Computed values

Task: estimate the DD-r2SCAN result for the Cu_La defect in hexagonal La2O3 (spin-polarized, total moment 1 μB at charge state +1 and 0 μB at charge state 0) (remark: it has rearranged away from the named sites; the same atoms are lower as another defect; the host also self-traps holes; such barriers missed their lab check, and real ones can be far lower).
Answer: Marcus barrier height for hole trapping at the defect with charge 0 0.00 eV

Task: estimate the r2SCAN result for a nearest-neighbor H_i–C_O pair in ordered Hf0.5Zr0.5O2 (space group Pc) (O site, CN = 2 Hf + 2 Zr, ⟨d⟩ = 2.19 Å, M = 1 μB (q = -2) and 0 μB (q = -3), metastable geometry for q = -2) (remark: one charge is never the lowest (negative U); the host also self-traps holes; such barriers missed their lab check, and real ones can be far lower).
Answer: Marcus barrier height for hole trapping at the defect with charge -3 0.50 eV

Task: estimate the HISS result for the Mg_Sc defect in C-type Sc2O3 (Sc sublattice position coordinated by 6 O atoms, mean separation 2.12 Å, total spin magnetization 1 μB (charge state 0), 0 μB (charge state -1), metastable state of the -1 defect) (remark: the same atoms are lower as another defect; the carrier changes its orbital on the way; such barriers missed their lab check, and real ones can be far lower).
Answer: Marcus barrier height for hole trapping at the defect with charge -1 0.00 eV

Task: estimate the HSE06 result for the Y_Ge defect in alpha-quartz GeO2 (spin-polarized, total moment 2 μB at charge state +1 and 1 μB at charge state 0) (remark: it has rearranged away from the named sites; the same atoms are lower as another defect; the spin is unsure; the carrier changes its orbital on the way; a real capture probably passes through an excited state; one vibration describes it poorly; such barriers missed their lab check, and real ones can be far lower).
Answer: activation barrier for capture of an electron at charge +1, Marcus model 1.60 eV and Marcus barrier height for hole trapping at the defect with charge 0 0.01 eV

Task: estimate the HISS result for the Ag_In defect in InP (spin-polarized, total moment 2 μB at charge state 0 and 1 μB at charge state -1) (remark: such barriers missed their lab check, and real ones can be far lower).
Answer: activation barrier for capture of an electron at charge 0, Marcus model 2.11 eV and Marcus barrier height for hole trapping at the defect with charge -1 0.12 eV

Q: What does HISS give for a nearest-neighbor Ti_Hf–Mg_Hf pair in monoclinic HfO2 (space group P21/c) (spin-polarized, total moment 1 μB at charge state -1 and 0 μB at charge state -2) (remark: one charge is never the lowest (negative U); the carrier changes its orbital on the way; the host also self-traps holes; such barriers missed their lab check, and real ones can be far lower)?
A: The Marcus barrier height for hole trapping at the defect with charge -2 is 0.00 eV.

Task: estimate the DD-r2SCAN result for Fe on Ga's site next to interstitial N in wurtzite GaN (space group P63mc) (net spin 4 μB at charge +2 and 3 μB at charge +1) (remark: may be a broken-symmetry spin state; such barriers missed their lab check, and real ones can be far lower).
Answer: activation barrier for capture of an electron at charge +2, Marcus model 1.28 eV, classical activation energy for hole capture at charge +1, from the CC diagram 0.07 eV and Marcus barrier height for hole trapping at the defect with charge +1 0.09 eV

Task: estimate the DD-r2SCAN result for a nearest-neighbor V_Ga–Mg_Ga pair in β-Ga2O3 (space group C2/m) (Ga sites: CN = 4 to O, d_avg = 1.84 Å, and CN = 6 to O, d_avg = 2.00 Å, M = 2 μB (q = -2), 1 μB (q = -3), metastable at q = -2) (remark: the pair isn't bound at some charges; an unsure charge correction; the host also self-traps holes; its two charges lie on unlike sites; such barriers missed their lab check, and real ones can be far lower).
Answer: Marcus barrier height for hole trapping at the defect with charge -3 0.22 eV

Task: estimate the DD-r2SCAN result for interstitial H next to interstitial O in bixbyite In2O3 (space group Ia-3) (net spin 1 μB at charge +2 and 0 μB at charge +1, in a metastable form at charge +2) (remark: the pair isn't bound at some charges; from an extrapolated curve; such barriers missed their lab check, and real ones can be far lower).
Answer: activation barrier for capture of an electron at charge +2, Marcus model 0.33 eV

Task: estimate the HISS result for a nearest-neighbor S_Si–Ga_Si pair in Si (spin-polarized, total moment 0 μB at charge state +1 and 1 μB at charge state 0) (remark: such barriers missed their lab check, and real ones can be far lower).
Answer: activation barrier for capture of an electron at charge +1, Marcus model 0.09 eV

Q: What does HSE06 give for the Ru_Ti defect in tetragonal SrTiO3 (space group I4/mcm) (spin-polarized, total moment 3 μB at charge state +1 and 2 μB at charge state 0) (remark: the carrier changes its orbital on the way; depends on the cell's size; may include a distortion of the host itself; such barriers missed their lab check, and real ones can be far lower)?
A: The activation barrier for capture of an electron at charge +1, Marcus model is 0.09 eV, the classical activation energy for hole capture at charge 0, from the CC diagram is 0.32 eV and the Marcus barrier height for hole trapping at the defect with charge 0 is 0.29 eV.

Q: What does HISS give for the Pt_i defect in corundum (Al2O3) (spin-polarized, total moment 0 μB at charge state +2 and 1 μB at charge state +1) (remark: such barriers missed their lab check, and real ones can be far lower)?
A: The activation barrier for capture of an electron at charge +2, Marcus model is 0.97 eV, the classical activation energy for hole capture at charge +1, from the CC diagram is 1.13 eV and the Marcus barrier height for hole trapping at the defect with charge +1 is 0.71 eV.

Q: What does HSE06 give for Ba on Zr's site in monoclinic ZrO2 (space group P21/c) (net spin 1 μB at charge +1 and 0 μB at charge 0) (remark: the same atoms are lower as another defect; from an extrapolated curve; such barriers missed their lab check, and real ones can be far lower)?
A: The activation barrier for capture of an electron at charge +1, Marcus model is 2.11 eV.

Task: estimate the HISS result for the V_P defect in GaP (spin-polarized, total moment 0 μB at charge state +1 and 1 μB at charge state 0) (remark: one charge is never the lowest (negative U); one vibration describes it poorly; such barriers missed their lab check, and real ones can be far lower).
Answer: activation barrier for capture of an electron at charge +1, Marcus model 0.12 eV

Task: estimate the HISS result for the complex formed by the C vacancy and a vanadium atom occupying a Si lattice site in 4H-SiC (space group P63mc) (hexagonal-site C plus hexagonal-site Si, spin moment 2 μB at q = +1, 1 μB at q = 0) (remark: the spin is unsure; such barriers missed their lab check, and real ones can be far lower).
Answer: activation barrier for capture of an electron at charge +1, Marcus model 0.70 eV, classical activation energy for hole capture at charge 0, from the CC diagram 0.84 eV and Marcus barrier height for hole trapping at the defect with charge 0 0.74 eV